According to r2SCAN+rVV10, a loss peak (mostly the antisymmetric C-H stretch of CH3 bonded to N) in the infrared difference spectrum (after less before, reacting groups only, field normal to the surface, 20 cm-1 line width) of the step O-H* + O-Hf(C5H5)(NMe2)2* → (O)2Hf(C5H5)(NMe2)* + HNMe2 (earlier: HfCp(NMe2)3 binds at O-H and loses NMe2 as HNMe2) on amorphous SiO$_{2}$ surface with 4.1 OH groups per nm² (1.5 nm² surface cell) (remark: such values missed their lab check in r2SCAN+rVV10; one small patch, and a learned potential made the glass; the product may have lower forms) has a harmonic vibrational frequency of 3109 cm-1. At the HSE06 level, the Se–vacancy pair (Se$_\text{Si}$–V$_\text{Si}$) in diamond cubic Si (charge 0, spin 1, about C3v symmetry, nucleus: Se with 3 Si at 2.43 Å, part of the defect, 3.71 Å from the atom with the most spin) (remark: the ground state is unsure) shows an atomic spin population (Voronoi partitioning) of 0.020 electrons, a s-projected spin magnetization within the atom's PAW sphere of -0.002 electrons, a p contribution to the site's PAW-sphere spin magnetisation of 0.002 electrons and a d-orbital spin population in the atom's PAW sphere of 0.002 electrons. According to LAK with a full core hole on r2SCAN geometries, an O atom (neighbours Ga at 1.84 Å (which has 4 O), Ga at 1.96 Å (5 O), In at 2.11 Å (5 O); 2.43 Å from the defect) at an O vacancy (charge +2; the missing O was bonded to 1 In, 1 Ga and 1 Zn; nearest metals In at 2.5 Å, Zn at 2.7 Å, Ga at 2.8 Å, Zn at 3.0 Å and In at 3.1 Å) in reduced-density amorphous InGaZnO$_{4}$ (ρ = 5.24 g cm⁻³) (broadened by 1 eV, energy scale aligned to the experimental peak of ZnO) (remark: not checked against measurements; a learned potential made the glass) has an O K-edge XAS peak cross-section (1st of 4 peaks) of 1.11 Mb, a σ$_{abs}$ at O K-edge peak 2 of 4 of 0.87 Mb, a σ$_{peak}$ (O K-edge XAS, peak 3 of 4) of 0.40 Mb and a σ$_{abs}$ at the 4th of 4 O K-edge maxima of 0.40 Mb. At the r²SCAN level, the O self-interstitial (O$_\text{i}$) in monoclinic HfO$_{2}$ (charge 0, at a 3-fold site of O, C1 symmetry, local vibrational mode: the only one, mainly a stretch of O-O) (remark: its lab check passed, but had no case like this) shows a harmonic ¹⁶O → ¹⁸O isotope shift for the defect O atom of -25.2 cm-1 and a ν$_{harm}$(¹⁸O) − ν$_{harm}$(¹⁶O) for substitution of one oxygen atom 1.48 Å from the O of the defect of -26.2 cm-1. At the r2SCAN+rVV10//rev-vdW-DF2 level, Ru(EtCp)2 adsorbed on Ru(0001) (remark: the same calculation in rev-vdW-DF2 missed its lab check) shows an E$_{ads}$ (negative if bound) of -1.83 eV and a formation energy (reference species: Ru(s), CH$_{4}$(g), H$_{2}$(g)) of 14.02 eV.